Cu₂AgS₂O₁₀ in C2/m, uniaxial strain ε = -1% along [010] by r2SCAN meta-GGA => longest distance from S to its first shell of neighbours 1.496 Å, mean transverse strain 0.211 %
Pt₈SeS₇ in P1, uniaxial strain ε = +0.8% along [010] by HSE06 hybrid DFT => longest distance from S to its first shell of neighbours 2.373 Å, mean transverse strain -0.268 %
InGaS₃ (indium gallium sulfide) in Cmc2₁, +1.2% (010) biaxial strain by r2SCAN+D3(BJ) => longest distance from S to its first shell of neighbours 2.697 Å, strain normal to the (010) plane -0.891 %
thiourea (CH₄N₂S) phase VI in Pnma, at p = 2 GPa by r2SCAN+D3(BJ) => longest distance from S to its first shell of neighbours 1.708 Å, change in volume -10.26 %
cyclododecasulfur (sulfur), +0.8% (010) biaxial strain by r2SCAN+D3(BJ) => longest distance from S to its first shell of neighbours 2.052 Å, strain normal to the (010) plane -0.323 %
Tl₄Cs₄Te₄SeS in P1̄ by r2SCAN meta-GGA => longest distance from S to its first shell of neighbours 2.644 Å
C₃S₈ in P1̄ by r2SCAN+D3(BJ) => longest distance from S to its first shell of neighbours 2.068 Å
Cu2SO3 in P21/c, -0.8% biaxial strain in the (010) plane by r2SCAN meta-GGA => longest distance from S to its first shell of neighbours 1.539 Å, strain normal to the (010) plane 0.733 %
LaPS in Pnma, uniaxial strain ε = +1.5% along [100] by HSE06 hybrid DFT => longest distance from S to its first shell of neighbours 3.036 Å, mean transverse strain -0.291 %
Cd₈SeS₃Te₄ in Pm, at p = 1 GPa by HSE06 hybrid DFT => longest distance from S to its first shell of neighbours 2.624 Å, change in volume -2.040 %
Fe₄Sb₄Se₃S in P1, at p = 10 GPa by r2SCAN meta-GGA => longest distance from S to its first shell of neighbours 2.242 Å, change in volume -6.774 %
Sn₃NbS₂Se₆ in P2/m, uniaxial strain ε = -1% along [001] by r2SCAN+rVV10 => longest distance from S to its first shell of neighbours 2.605 Å, mean transverse strain 0.319 %
PtVMoS6 in Cm, at 1 GPa by r2SCAN+rVV10 => longest distance from S to its first shell of neighbours 2.509 Å, change in volume -2.077 %
SnHgAg₂STe₃ in Cm, -0.8% (010) biaxial strain by r2SCAN meta-GGA => longest distance from S to its first shell of neighbours 2.759 Å, strain normal to the (010) plane 0.732 %
Mo₄SSe₃Te₄ in Cm, at p = 6 GPa by r2SCAN+rVV10 => longest distance from S to its first shell of neighbours 2.414 Å, change in volume -9.848 %
C₂H₈N₆NiS₂ in P2₁/c, at p = 2 GPa by r2SCAN+rVV10 => longest distance from S to its first shell of neighbours 1.760 Å, change in volume -7.399 %
InSH in Pm, uniaxial strain ε = -1% along [001] by HSE06+D3 => longest distance from S to its first shell of neighbours 2.515 Å, mean transverse strain 0.258 %
HgLi₂GeS₂Se₂ in Fmm2, +1% (001) biaxial strain by HSE06 hybrid DFT => longest distance from S to its first shell of neighbours 2.643 Å, strain normal to the (001) plane -1.232 %
V₂MoS₈ (vanadium molybdenum sulfide) in Cmm2 by r2SCAN+D3(BJ) => longest distance from S to its first shell of neighbours 2.382 Å
Pd3S in Cmcm, -3% uniaxial strain along [100] by r2SCAN meta-GGA => longest distance from S to its first shell of neighbours 2.344 Å, mean transverse strain 1.420 %
C₂₀H₈N₂S₄ in P2₁, at p = 1.5 GPa by rVV10 => longest distance from S to its first shell of neighbours 1.745 Å, change in volume -7.509 %
tin monosulfide (SnS) in P2₁/m, +3% (010) biaxial strain by HSE06 hybrid DFT => longest distance from S to its first shell of neighbours 3.383 Å, strain normal to the (010) plane -1.373 %
stibnite-type bismuth sulfide by r2SCAN+D3(BJ) => longest distance from S to its first shell of neighbours 3.037 Å
TiWSSe₃ in C2/m, at p = 0.5 GPa by r2SCAN+D3(BJ) => longest distance from S to its first shell of neighbours 2.491 Å, change in volume -1.185 %
SO3 in P21/c, -1% uniaxial strain along [001] by r2SCAN+D3(BJ) => longest distance from S to its first shell of neighbours 1.401 Å, mean transverse strain 0.128 %
dimorphite (tetraarsenic trisulfide), -0.5% (001) biaxial strain by HSE06+D3 => longest distance from S to its first shell of neighbours 2.235 Å, strain normal to the (001) plane 0.846 %
Cu2CoSnS4 in Fmm2, -2% uniaxial strain along [010] by DFT (PBEsol) => longest distance from S to its first shell of neighbours 2.472 Å, mean transverse strain 0.680 %
Al₂SeSCl₂ in Pm, uniaxial strain ε = -1.2% along [010] by HSE06+D3 => longest distance from S to its first shell of neighbours 2.306 Å, mean transverse strain 0.238 %
WSSe in Pm, +1.5% uniaxial strain along [001] by r2SCAN+D3(BJ) => longest distance from S to its first shell of neighbours 2.419 Å
Sn₂ZrS₂Se₄ in Cm, at p = 4 GPa by HSE06+D3 => longest distance from S to its first shell of neighbours 2.608 Å, change in volume -11.54 %
W₃TaS₅Se₃ in Cm, +2% (100) biaxial strain by r2SCAN+D3(BJ) => longest distance from S to its first shell of neighbours 2.472 Å, strain normal to the (100) plane -0.625 %
Cs₂SeS₂ in Cmc2₁, uniaxial strain ε = -3% along [001] by HSE06 hybrid DFT => longest distance from S to its first shell of neighbours 2.214 Å